{"formula": "monoclinic iron chromium sulfide", "sg": "C2/m, No. 12", "case": "-2.4% (001) biaxial strain, out-of-plane dimension fixed", "xc": "OFR2", "DOS near EF (about ±0.2 eV) [states/eV per atom]": 0.599}
{"formula": "hexagonal HfAuAl", "sg": "P63/mmc, No. 194", "xc": "hybrid DFT (HSE06)", "DOS near EF (about ±0.2 eV) [states/eV per atom]": 0.416, "relative energy E_rel (reference: F-43m structure) [meV/atom]": 13.31}
{"formula": "orthorhombic Ta4C3Si", "sg": "Pmm2, No. 25", "xc": "HISS+SOC", "DOS near EF (about ±0.2 eV) [states/eV per atom]": 0.168}
{"formula": "trigonal Sn3Se4Te2", "sg": "P3m1, No. 156", "case": "under 2 GPa pressure", "xc": "r²SCAN+D3(BJ)", "DOS near EF (about ±0.2 eV) [states/eV per atom]": 0.153}
{"formula": "tetragonal CaY2SnN", "sg": "P4/mmm, No. 123", "xc": "rSCAN", "DOS near EF (about ±0.2 eV) [states/eV per atom]": 0.396}
{"formula": "ZrIr2Li", "sg": "P4/mmm", "xc": "DFT (PBEsol)", "DOS near EF (about ±0.2 eV) [states/eV per atom]": 0.547, "Hill-averaged shear modulus GH [GPa]": 70.20, "E_Hill [GPa]": 187.3, "elastic constant C11 [GPa]": 267.0, "elastic constant C12 [GPa]": 121.9, "elastic constant C13 [GPa]": 170.5}
{"formula": "rhombohedral NiAlH6", "sg": "R-3, No. 148", "xc": "DFT (PBEsol)", "DOS near EF (about ±0.2 eV) [states/eV per atom]": 0.137, "Hill-averaged shear modulus GH [GPa]": 29.33, "E_Hill [GPa]": 67.76, "elastic constant C11 [GPa]": 65.56, "elastic constant C12 [GPa]": -4.38, "elastic constant C13 [GPa]": 19.01}
{"formula": "rock-salt InSe", "sg": "Fm-3m", "case": "+1% uniaxial strain along [001]", "xc": "rev-vdW-DF2", "DOS near EF (about ±0.2 eV) [states/eV per atom]": 0.506, "mean carrier speed at the Fermi energy [10⁵ m/s]": 8.267, "strain energy [meV/atom]": 0.449, "uniaxial tensile stress (negative in compression) [GPa]": 0.406}